DFT results

Crystal; Space group; Case; Method; Result
La3In2; Immm, no. 71; (010) facet, thickness t = 11.1 Å; PBEsol; calculated band gap 0.0 eV
ScInW2O8; P-3m1; -; CAM-B3LYP+SOC; "calculated widest gap near the Fermi level 8.017 eV; calculated gap between filled and empty levels 8.017 eV; shear modulus (Hill average) 16.98 GPa; Young's modulus (Hill average) 42.93 GPa; elastic constant C11 92.02 GPa; elastic constant C12 43.80 GPa"
SrLaSi4; I-4m2, no. 119; -; vdW-DF3-opt2; density of states within about 0.4 eV of the Fermi level 0.336 states/eV per atom
MnFeAl; P4/nmm; (100) surface, 5.6 Å film; PBEsol; work function 3.9 eV
Cr5Te6Se2; C2/m; Mn substituting for Cr (next to 1 Cr, 1 Se and 5 Te), 1 in 10; r2SCAN; "density of states within about 0.4 eV of the Fermi level 0.285 states/eV per atom; spin polarisation near the Fermi level 60.55 %; net spin moment of the cell 29.54 μB; largest spin moment on one atom 3.740 μB"
SrAg3Ga; I4mm, no. 107; (100) facet, thickness t = 4.7 Å; r²SCAN+SOC; surface energy 0.8 J/m²
monoclinic AlNbO4; -; Al-site Sn (Sn_Al), 1/6 substitution; HSE06; "calculated widest gap near the Fermi level 3.901 eV; calculated gap between filled and empty levels 1.399 eV; net spin moment of the cell 1 μB; largest spin moment on one atom 0.429 μB"
Zr5Te6; P-3m1, no. 164; Zr-site Pb (Pb_Zr) (site 4 of 4), 1/15 substitution; SG4; density of states within about 0.4 eV of the Fermi level 0.622 states/eV per atom